Simulation summary

Mo (molybdenum) [Im-3m, No. 229], rhodium atoms randomly occupying molybdenum lattice sites, 12.0 defects per 100 lattice sites, static lattice, directionally averaged
functional: LDA + Kubo-Greenwood on PBEsol geometries
ρ_res: 44.4 μΩ cm
ρ_res/c (c = defect concentration): 3.7 μΩ cm per % of sites

Ir (iridium) [Fm-3m, No. 225], rhenium atoms randomly occupying iridium lattice sites, 12.0 defects per 100 lattice sites, static lattice, directionally averaged
functional: LDA + Kubo-Greenwood on PBEsol geometries
remark: spin-orbit coupling, which is left out, would probably raise it
ρ_res: 14.5 μΩ cm
ρ_res/c (c = defect concentration): 1.2 μΩ cm per % of sites

Ta (tantalum metal) [Im-3m, No. 229], palladium atoms randomly occupying tantalum lattice sites, 3.0 defects per 100 lattice sites, static lattice, directionally averaged
functional: r²SCAN + Kubo-Greenwood on PBEsol geometries
ρ_res: 9.5 μΩ cm
ρ_res/c (c = defect concentration): 3.2 μΩ cm per % of sites

NiAl [Pm-3m], randomly placed Zr atoms on Al sites, 2.8 per 100 lattice sites, or 6% of the Al sites, atoms at rest, averaged over directions
functional: r²SCAN + Kubo-Greenwood on PBEsol geometries
ρ_res: 24.5 μΩ cm
ρ_res/c (c = defect concentration): 8.7 μΩ cm per % of sites

Al₃Sc (scandium trialuminide) [Pm-3m, No. 221], molybdenum atoms randomly occupying scandium lattice sites, mean over directions with stationary atoms, defect-to-lattice-site ratio 12.0:100, or 48% of the scandium positions
functional: PBEsol + Kubo-Greenwood
ρ_res: 114 μΩ cm
ρ_res/c (c = defect concentration): 9.5 μΩ cm per % of sites